Calculations on cubic Cs1 F3 In1 [Fm-3m, cubic] with DD-r²SCANH with spin-orbit coupling yield an excess of the least direct gap over the band gap by DD-r2SCANH of 0.37 eV. Calculations on triclinic Ba2 H1 O6 Sr1 Ta1 [P1, triclinic] with DD-r²SCANH with spin-orbit coupling yield an excess of the least direct gap over the band gap by DD-r2SCANH of 0.08 eV. Calculations on monoclinic Rb1 Se1 Tl1 [P2_1/m, monoclinic] with DD-r²SCANH with spin-orbit coupling yield an excess of the least direct gap over the band gap by DD-r2SCANH of 0.31 eV. With DD-r²SCANH with spin-orbit coupling, we obtain for KBr3 [Pnma] an excess of the least direct gap over the band gap by DD-r2SCANH of 0.05 eV. With DD-r²SCANH with spin-orbit coupling, we obtain for orthorhombic Au1 Rb1 S1 [Cmcm, orthorhombic] an excess of the least direct gap over the band gap by DD-r2SCANH of 0.26 eV. Calculations on orthorhombic F2 I1 Na1 O1 [Cmc2_1, orthorhombic] with DD-r²SCANH with spin-orbit coupling yield an excess of the least direct gap over the band gap by DD-r2SCANH of 0.10 eV. Calculations on PbFCl-type lanthanum fluorosulfide with DD-r²SCANH with spin-orbit coupling yield an excess of the least direct gap over the band gap by DD-r2SCANH of 0.00 eV. With DD-r²SCANH with spin-orbit coupling, we obtain for tetragonal Al1 Cu2 Ga1 S4 [I-4, tetragonal] an excess of the least direct gap over the band gap by DD-r2SCANH of 0.00 eV. Calculations on NaI [Fm-3m] with DD-r²SCANH with spin-orbit coupling yield an excess of the least direct gap over the band gap by DD-r2SCANH of 0.00 eV. With DD-r²SCANH with spin-orbit coupling, we obtain for cubic perovskite KTO an excess of the least direct gap over the band gap by DD-r2SCANH of 0.58 eV. With DD-r²SCANH with spin-orbit coupling, we obtain for monoclinic Cl3 Sc2 Se3 Y1 [P2/c, monoclinic] an excess of the least direct gap over the band gap by DD-r2SCANH of 0.10 eV. Calculations on Dion–Jacobson layered perovskite rubidium calcium tantalate with DD-r²SCANH with spin-orbit coupling yield an excess of the least direct gap over the band gap by DD-r2SCANH of 0.36 eV. With DD-r²SCANH with spin-orbit coupling, we obtain for ZnI2 [I-42d] an excess of the least direct gap over the band gap by DD-r2SCANH of 0.00 eV. With DD-r²SCANH with spin-orbit coupling, we obtain for CsGaS2-mC16 an excess of the least direct gap over the band gap by DD-r2SCANH of 0.02 eV. Calculations on monoclinic H1 O4 Rb2 Ta1 [Cm, monoclinic] with DD-r²SCANH with spin-orbit coupling yield an excess of the least direct gap over the band gap by DD-r2SCANH of 0.70 eV. With DD-r²SCANH with spin-orbit coupling, we obtain for RaI2 [Fm-3m] an excess of the least direct gap over the band gap by DD-r2SCANH of 0.03 eV. With DD-r²SCANH with spin-orbit coupling, we obtain for rhombohedral Na1 Nb1 S3 [R3c, rhombohedral] an excess of the least direct gap over the band gap by DD-r2SCANH of 0.19 eV. With DD-r²SCANH with spin-orbit coupling, we obtain for Cu4TiTe4 [P-43m] an excess of the least direct gap over the band gap by DD-r2SCANH of 0.14 eV. Calculations on rhombohedral C2 O6 Tl1 Y1 [R-3, rhombohedral] with DD-r²SCANH with spin-orbit coupling yield an excess of the least direct gap over the band gap by DD-r2SCANH of 0.14 eV. Calculations on rhombohedral Li8 O6 Zr1 [R-3, rhombohedral] with DD-r²SCANH with spin-orbit coupling yield an excess of the least direct gap over the band gap by DD-r2SCANH of 0.26 eV. With DD-r²SCANH with spin-orbit coupling, we obtain for monoclinic Ag2 Cl9 Cs3 Ge2 [Cm, monoclinic] an excess of the least direct gap over the band gap by DD-r2SCANH of 0.31 eV. With DD-r²SCANH with spin-orbit coupling, we obtain for monoclinic Li1 Na2 Nb1 O4 [P2/c, monoclinic] an excess of the least direct gap over the band gap by DD-r2SCANH of 0.08 eV. Calculations on monoclinic Ba2 Ce1 O6 Zr1 [C2/m, monoclinic] with DD-r²SCANH with spin-orbit coupling yield an excess of the least direct gap over the band gap by DD-r2SCANH of 0.02 eV. Calculations on monoclinic thallium antimony sulfide [C2/c, monoclinic] with DD-r²SCANH with spin-orbit coupling yield an excess of the least direct gap over the band gap by DD-r2SCANH of 0.35 eV.